First-principles data

Formula	Space group	System	Theory	Remark	Result
C1 Cr2 P2	C2/m	fixed V2CP2 cell	PBEsol+DMFT	-	largest persistent d-electron local moment in the paramagnet 0.457 Bohr magnetons; maximum equal-time d-shell moment 1.982 Bohr magnetons; quasiparticle mass enhancement factor m*/m_b 1.406
ZrRu2Si	Fm-3m	-1% uniaxial strain along [001]	PBEsol+DMFT	-	largest persistent d-electron local moment in the paramagnet 0.049 Bohr magnetons; maximum equal-time d-shell moment 1.435 Bohr magnetons
KRhSe2	R3m	-1.5% biaxial strain in the (0001) plane	PBEsol+DMFT	-	largest persistent d-electron local moment in the paramagnet 0.000 Bohr magnetons; maximum equal-time d-shell moment 1.162 Bohr magnetons
Pt1 Se6 Sn1 V1	Cm	-	PBEsol+DMFT	-	largest persistent d-electron local moment in the paramagnet 1.488 Bohr magnetons; maximum equal-time d-shell moment 2.163 Bohr magnetons; quasiparticle mass enhancement factor m*/m_b 2.349
Mo1 S1 Se3 V1	P3m1	fixed NbMoSSe3 cell	PBEsol+DMFT	-	largest persistent d-electron local moment in the paramagnet 0.611 Bohr magnetons; maximum equal-time d-shell moment 1.881 Bohr magnetons; quasiparticle mass enhancement factor m*/m_b 1.632
CsCoO2	P4/nmm	-	PBEsol+DMFT	not the ground state	largest persistent d-electron local moment in the paramagnet 3.683 Bohr magnetons; maximum equal-time d-shell moment 3.719 Bohr magnetons
Pd1 Pt1 Te2	C2/m	-	PBEsol+DMFT	-	largest persistent d-electron local moment in the paramagnet 0.018 Bohr magnetons; maximum equal-time d-shell moment 0.702 Bohr magnetons; quasiparticle mass enhancement factor m*/m_b 1.010
Se3 Te1 V1 W1	P3m1	-	PBEsol+DMFT	-	largest persistent d-electron local moment in the paramagnet 0.787 Bohr magnetons; maximum equal-time d-shell moment 2.021 Bohr magnetons; quasiparticle mass enhancement factor m*/m_b 1.590
Co1 Ru1 Sc2	Fm-3m	-	PBEsol+DMFT	-	largest persistent d-electron local moment in the paramagnet 0.179 Bohr magnetons; maximum equal-time d-shell moment 1.421 Bohr magnetons; quasiparticle mass enhancement factor m*/m_b 1.190
La1 Mg1 Ni2 P2	P-3m1	ε_biax = -0.5% in the (11-20) plane	PBEsol+DMFT	-	largest persistent d-electron local moment in the paramagnet 0.066 Bohr magnetons; maximum equal-time d-shell moment 0.949 Bohr magnetons; quasiparticle mass enhancement factor m*/m_b 1.215
Al2 C1 Fe1 Mn1 Y1	Pmmm	-	PBEsol+DMFT	-	largest persistent d-electron local moment in the paramagnet 0.595 Bohr magnetons; maximum equal-time d-shell moment 1.958 Bohr magnetons; quasiparticle mass enhancement factor m*/m_b 1.575
Hf2TiCoV4Ge4	Amm2	at 10 GPa	PBEsol+DMFT	-	largest persistent d-electron local moment in the paramagnet 0.372 Bohr magnetons; maximum equal-time d-shell moment 1.830 Bohr magnetons; quasiparticle mass enhancement factor m*/m_b 1.324